## defect complex of Mg_Zn and H near the interface of amorphous Al₂O₃ on amorphous InGaZn₄O₇, 2.4 Å deep in a-InGaZn₄O₇, measured from interface 1
HSE results
remark: one site in one model; not checked against measurements
E_bind (> 0 if bound) relative to interstitial H 6.9 Å into amorphous InGaZn₄O₇, EF at VBM (a-InGaZn₄O₇): -0.21 eV
binding energy relative to interstitial H 6.9 Å into amorphous InGaZn₄O₇, bound positive, midgap Fermi level of amorphous InGaZn₄O₇: -0.21 eV
E_bind (> 0 if bound) relative to interstitial H 6.9 Å into amorphous InGaZn₄O₇, EF at CBM (a-InGaZn₄O₇): -0.21 eV